Calculated properties

Ba3Co2CuLa6 in P-31m by AM05 (remark: doubtful: it includes the strain energy of another functional's geometry) -> energy relative to the composition-weighted average of BaLa2Co and BaLa2Cu in their P-3m1 forms -26.07 meV per atom
Mn3N2 in P4/mmm, Rh atom occupying a Mn lattice site (14-fold site), substitution level 1/24 by PBEsol -> electronic density of states near the Fermi level (within about 0.4 eV) 0.641 states/eV per atom, spin polarization P close to the Fermi level 4.75 %, total spin magnetic moment of the cell 2.436 Bohr magnetons, largest atomic spin magnetic moment 2.548 Bohr magnetons
PdPt2Zn3Zr3 in P-62m by SOGGA -> calculated energy gap 0.00 eV
Mg3ZnS3Te in Pmm2 by PBEsol -> atomic volume 23.9 Å^3/atom
Mo3PtS3SeTe4 in R3m by PET-MAD-S 1.6 (machine-learned potential) -> formation enthalpy -0.55 eV per atom
Mn6NiPd in Pmm2 by PBEsol (remark: doubtful) -> electronic density of states near the Fermi level (within about 0.4 eV) 1.375 states/eV per atom, spin polarization P close to the Fermi level -3.04 %, largest atomic spin magnetic moment 1.171 Bohr magnetons
Mo2O8W in P-3m1, freestanding sheet, 2-layer-thick film by r2SCAN -> electronic density of states near the Fermi level (within about 0.2 eV) 0.253 states/eV per atom
In6Pd5 in C2/m, Au atom occupying a Pd lattice site (site 3 of 3), substitution level 1/15 by r2SCAN -> unit-cell parameter a 8.022 Å, unit cell dimension b 13.59 Å, cell length c 4.580 Å, mean distance between the dopant and its 14 nearest neighbours 3.039 Å, ΔV_atom/V_atom 0.684 %
RbGdO2 in R-3m, N substituting for O, 1 in 14 by DD-RSH-CAM -> calculated electronic gap between occupied and empty levels 3.767 eV, total spin magnetic moment of the cell 50 Bohr magnetons, largest atomic spin magnetic moment 7.000 Bohr magnetons
CoTa in P2_1/m by r2SCAN -> electronic density of states near the Fermi level (within about 0.4 eV) 0.554 states/eV per atom
Na2PSe3 in Cmce, S substituting for P, 1 in 4 by HSE06 -> calculated widest gap in the density of states around E_F 0.479 eV, calculated electronic gap between occupied and empty levels 0.000 eV
RbLiZnO2 in I-4m2, (100) surface, 3.5 Å film by SevenNet-l3i5 (machine-learned potential) -> surface energy γ 0.41 J m-2
CuPt-ordered InP0.5As0.5(11-20) slab, slab thickness = 6.3 Å by HSE06@PBE -> electron affinity (EA) 4.29 eV
Na2SrTe4Th in P2/m, Cl atom occupying a Te lattice site (next to 3 Na, 1 Sr and 2 Th), substitution level 1/16 by HSE06 -> calculated widest gap in the density of states around E_F 1.327 eV, calculated electronic gap between occupied and empty levels 0.400 eV, total spin magnetic moment of the cell 1 Bohr magnetons, largest atomic spin magnetic moment 0.239 Bohr magnetons
Au2Mg4Ni(10-10) slab in R-3m, slab thickness = 5.2 Å by LDA (remark: doubtful: it includes the strain energy of another functional's geometry) -> surface energy γ 1.24 J m-2
Br6SnZr(11-20) slab in R-3, slab thickness = 17.1 Å by HSE06 -> surface energy γ 0.08 J m-2